AgCuIn2SeSTe2 (P1) by r²SCAN0 => mixing energy relative to AgCuIn2Se2Te2 and AgCuIn2S2Te2 in the C2 structure -0.832 meV atom⁻¹